DFT results

- InGaZnO4 quenched into the amorphous state at 270 K ps⁻¹, O atom (bonded to 2 In and 2 Zn at 1.99 to 2.12 Å), defect-free, melt-quenched sample 6: r2SCAN with semicore states (remark: such values missed their lab check; a learned potential made the glass; the sign means little, as η is near 1) ¹⁷O quadrupole coupling constant (C_Q) -2.62 MHz
- In-Ga-Zn oxide (amorphous, 3:1:1 metal atomic ratio), O atom (bonded to 4 In; 2.82 Å from the defect) at an O vacancy (charge +2; the missing O was bonded to 3 In and 1 Ga; nearest metals Ga at 2.1 Å, In at 2.5 Å, In at 2.5 Å, In at 2.7 Å and In at 3.3 Å): HSE06 on r2SCAN geometries (remark: such values missed their lab check; a learned potential made the glass) ¹⁷O quadrupole coupling constant (C_Q) 3.76 MHz